Computed values

GeSi2 (P3m1, trigonal) by HSE06@PBE => calculated lowest direct band-gap energy E_dir 1.858 eV
cubic perovskite barium ruthenium trioxide by DFT (LDA) (remark: doubtful) => electronic density of states near the Fermi level (within about 0.2 eV) 1.005 states/eV per atom, Hill-averaged shear modulus G_H 79.50 GPa, E_VRH 210.9 GPa, elastic constant C11 276.9 GPa, elastic constant C12 166.0 GPa, elastic constant C44 101.2 GPa